Calculated properties

AlN (aluminum nitride), N vacancy adjacent to C substituting for N, charge -1, spin 1/2, about Cs symmetry, nucleus: Al with 3 N at 1.89 to 1.91 Å, 3.07 Å from the atom with the most spin
functional: HSE06
remark: the isotropic part lacks core polarization
principal ²⁷Al hyperfine value (smallest in size): 175 MHz
principal ²⁷Al hyperfine value (middle in size): 179 MHz
principal ²⁷Al hyperfine value (largest in size): 220 MHz